crystal; space group; case; method; result
cubic Sc-Pt compound ScPt7; No. 225; neutral antisite scandium on the platinum sublattice (Sc_Pt) (next to 12 Pt), cell size N_atoms = 32; PBEsol; near-Fermi-level density of states (DOS, window half-width ≈ 0.4 eV) 0.925 states/eV per atom
trigonal sodium barium ruthenium oxide NaBa3Ru2O9; No. 164; -; r²SCAN+SOC; near-Fermi-level density of states (DOS, window half-width ≈ 0.4 eV) 0.618 states/eV per atom
Y8As4PSe3; R-3m; neutral O interstitial, 32-atom cell, from the pure elements; r²SCAN+rVV10; E_form -3.30 eV
triclinic BaI4O12Pd; No. 1; tin substituting for iodine (Sn_I) (site 3 of 4), 8.33% Sn-doped; r²SCAN; "net μ_spin per cell 1 μ_B; maximum site-projected spin moment 0.393 μ_B"